[r2SCAN] ZnInGaO4 in R3m, Ce on Ga's site, ordered model, charge +1: minimum cerium–oxygen separation r_min = 2.15 Å, Ce–O stretching force constant for the nearest O atom = 8.9 eV/Å², interatomic distance r between Ce and its 2nd–4th closest O atoms = 2.15 Å, bond-stretching force constant between cerium and each of its 2nd to 4th closest oxygen atoms = 10.1 eV/Å², Ce–O distance (5th nearest O atom) = 2.16 Å, bond-stretching force constant k between Ce and its 5th closest O atom = 7.7 eV/Å²